DFT results

LaRu2As2 [I4/mmm], neutral La-on-Ru antisite, 25-atom cell, from the pure elements
functional: r²SCAN
defect formation enthalpy ΔHf: 2.0 eV

zirconium nitride (ZrN) [No. 194], neutral N vacancy, +0.8% biaxial (0001) strain, 36-atom supercell, Zr-rich conditions
functional: LAK
remark: doubtful: it includes the strain energy of another functional's geometry
defect formation enthalpy ΔHf: -0.1 eV

GeSi₃ [No. 6], neutral Si vacancy (site 1 of 9), 24-site supercell, μ_Si at the Si-rich limit
functional: GGA-PBEsol
defect formation enthalpy ΔHf: 3.0 eV

indium gallium aluminum arsenide (InGa₂AlAs₄) [No. 160], neutral Ga self-interstitial, pure-element reservoirs, 32-atom supercell
functional: r²SCAN
remark: doubtful: it includes the strain energy of another functional's geometry
defect formation enthalpy ΔHf: 2.6 eV

fluorite CdF2 [Fm-3m], neutral F vacancy, 24-atom cell, Cd-rich
functional: PBE+D3
remark: doubtful
defect formation enthalpy ΔHf: 0.7 eV

yttrium scandium indium nitride (YSc₂InN₄) [No. 160], neutral Sc-on-Y antisite, pure-element reservoirs, 32-atom supercell
functional: PET-OMat-S (machine-learned potential)
defect formation enthalpy ΔHf: -0.4 eV

alpha-LiAlO₂ [No. 166], neutral O vacancy, pure-element reservoirs, 28-atom supercell
functional: GGA-PBEsol
defect formation enthalpy ΔHf: 6.9 eV

aluminum indium nitride (Al₂InN₃) [No. 36], neutral In vacancy, pure-element reservoirs, 48-atom supercell
functional: GGA-PBE
defect formation enthalpy ΔHf: 5.7 eV

scandium indium nitride (Sc₃InN₄) [No. 221], neutral N vacancy (next to 6 Sc), pure-element reservoirs, 32-atom supercell
functional: GGA-PBE
defect formation enthalpy ΔHf: 3.7 eV

tungsten molybdenum sulfide (WMoS₄) [No. 187], neutral S self-interstitial, -3% biaxial (0001) strain, 24-atom supercell, elemental reference states
functional: PBE+D3(BJ)
defect formation enthalpy ΔHf: 3.2 eV

TiAl2 [Cmmm], neutral Al vacancy (site 1 of 3), 36-atom cell, Ti-rich
functional: GGA-PBEsol
defect formation enthalpy ΔHf: 1.4 eV

lautite (CuAsS) [No. 62], neutral As self-interstitial, pure-element reservoirs, 24-atom supercell
functional: r²SCAN
defect formation enthalpy ΔHf: 2.4 eV

rock-salt SnTe, neutral Te vacancy, 32-site supercell, μ_Te at the Te-rich limit
functional: LDA
defect formation enthalpy ΔHf: 2.1 eV

AuInO2 [R-3m], neutral Au interstitial, 28-atom cell, from the pure elements
functional: GGA-PBEsol
defect formation enthalpy ΔHf: 2.4 eV

PtPdNi2 [Pmmm], neutral Pt vacancy, 32-atom cell, from the pure elements
functional: GGA-PBE
defect formation enthalpy ΔHf: 1.7 eV

WMo3SeTe7 [P3m1], neutral Mo vacancy (site 1 of 3), 36-atom cell, from the pure elements
functional: GGA-PBEsol
remark: doubtful: it includes the strain energy of another functional's geometry
defect formation enthalpy ΔHf: 3.3 eV